DFT results

- MgHf4Zn (P4/mmm), (101) surface, 12.2 Å film: GGA-PBEsol theoretical bandgap 0.00 eV
- ZrTiSi (I4/mmm), (001) surface, 7.3 Å film: r²SCAN theoretical bandgap 0.00 eV
- Mg2AuAg (Fm-3m), (110) surface, 13.9 Å film: HSEsol theoretical bandgap 0.00 eV
- monoclinic ordered Sc0.25In0.25Al0.5N(010) surface (C2/m), 6.1 Å film: HSE theoretical bandgap 1.55 eV